First-principles data

DFT-PBE gives YTaO4 (space group P-4m2) (at 3 GPa) a change in volume of -1.752 %.
DFT-PBE gives Ga2PN (space group P-4m2) (at 2 GPa) a change in volume of -1.794 %.
DFT-PBE gives SnSiGe₂ (space group P3m1, #156) (3 GPa) a change in volume of -4.657 %.
DFT-PBEsol predicts that AlB₃N₂P₂ (space group R3m, #160) (3 GPa) has a change in volume of -1.460 %.
rev-vdW-DF2 gives CrTaS₄ (space group P6̄m2, #187) (1 GPa) a change in volume of -2.082 %.
rVV10 predicts that MoReTe₄ (space group P6̄m2, #187) (1 GPa) has a change in volume of -2.573 %.
DFT-PBEsol predicts that AuBi₃ (space group P4/mmm, #123) (1 GPa) has a change in volume of -1.700 %.
DFT-PBEsol predicts that CsYO₂ (space group P6₃/mmc, #194) (6 GPa) has a change in volume of -5.802 %.
DFT-PBEsol predicts that HfZr₃N₄ (space group P3̄m1, #164) (4 GPa) has a change in volume of -1.431 %.
DFT-PBEsol gives CaCu5-type LaCo₅ (3 GPa) a change in volume of -1.929 %.
DFT-PBE gives SrTi₂ZrO₆ (space group P4/mmm, #123) (8 GPa) a change in volume of -4.063 %.
DFT-PBEsol predicts that AgCuGa₂Se₄ (space group I4̄, #82) (1.5 GPa) has a change in volume of -2.113 %.